HfFe5 (F-43m)
functional: r2SCAN
net moment: 2.0 μB per atom